Simulation summary

amorphous 3:1:2 indium-gallium-zinc oxide, O atom (bonded to 2 In, 1 Ga and 1 Zn; to 1 In, 1 Ga and 1 Zn without the defect; 3.27 Å from the defect) at an O vacancy holding one H (charge +1; as H on metal; the missing O was bonded to 3 In; nearest metals In at 2.0 Å, In at 2.3 Å, In at 2.5 Å, Zn at 3.6 Å and In at 3.7 Å) / HSE06 on r2SCAN geometries (remark: such values missed their lab check; a learned potential made the glass) / quadrupole coupling C_Q of ¹⁷O -3.56 MHz
4H-silicon carbide, migration of the B$_{\mathrm{C}}$–Va$_{\mathrm{C}}$ pair, path: the lowest for long-range travel within one plane, charge +1 / HSE06 hybrid DFT (remark: a rival form or path lies close; not checked against measurements) / migration volume (positive if pressure raises the barrier) 2.3 Å³ / slope of the migration barrier with tensile biaxial strain in the (001) plane -76 meV/% / slope of the migration barrier with tensile strain under uniaxial stress along [100] (minimum over orientations) -186 meV/% / slope of the migration barrier with tensile strain under uniaxial stress along [100] (maximum over orientations) 148 meV/%
H$_{2}$(ads) on C$_{6}$H$_{6}$-precovered Mo(110) with a C$_{6}$H$_{6}$ areal density of 1.1 × 10^14 cm⁻², supercell area of 1.75 nm² / rev-vdW-DF2 (remark: this method missed its lab check on clean surfaces; it may split as it lands; the clean surface's cell may differ in width) / change in adsorption energy from the clean surface (positive if weaker) 0.00 eV
solution-phase equilibrium C$_{2}$H$_{4}$NO$_{2}$⁻ + [Ba(H$_{2}$O)$_{9}$]²⁺ ⇌ [Ba(C$_{2}$H$_{4}$NO$_{2}$)(H$_{2}$O)$_{8}$]⁺ + H$_{2}$O (solvent: water), ligand, in any protonation state: glycinate / PBE0-D3(BJ)/SMD//B3LYP-D4 with no outer waters (remark: the same calculation in ωB97M-V/SMD missed its lab check; the method's mean absolute error on like measurements is 8.8 log units) / log10 of the binding constant at 25 °C 3.1
hydrogen interstitial in the subsurface region of C54-TiSi$_{2}$(111) (Si-terminated), axes a < b < c, 1.5 H atoms/nm², most stable site up to 2.15 Å deep / r2SCAN+rVV10 on rescaled rev-vdW-DF2 geometries (remark: the same calculation in rev-vdW-DF2 missed its lab check on pure metals; the clean surface is partly reconstructed) / absorption energy (H taken from gaseous ½ H2, negative if exothermic) 0.46 eV / energy relative to H on the surface 0.78 eV
an O vacancy in amorphous In-Ga-Zn oxide (In:Ga:Zn = 10:1:1), 177-atom sample no. 5 / HSE06 hybrid DFT (remark: a learned potential made the glass; not checked against measurements) / long-range migration barrier from the deepest site (charge +2) 1.27 eV
amorphous InGaZnO4 of low density (5.24 g/cm³), O atom (bonded to 2 Ga and 1 Zn at 1.86 to 2.02 Å), defect-free, quenched sample 4 / LAK on r2SCAN geometries (remark: such values missed their lab check; a learned potential made the glass) / quadrupole coupling C_Q of ¹⁷O 4.56 MHz
gas-phase reaction Fe(CO)4(PMe3) → Fe(CO)4 + PMe3 / a collision-limit estimate on r2SCAN-D4//PBE0-D3(BJ) (remark: not checked against measurements; a ground state's spin is unsure) / log10 of an upper bound on the high-pressure rate constant in s⁻¹ (200 °C) -4.3 / log10 of an upper bound on the high-pressure rate constant in s⁻¹ (300 °C) 0.1 / log10 of an upper bound on the high-pressure rate constant in s⁻¹ (400 °C) 3.2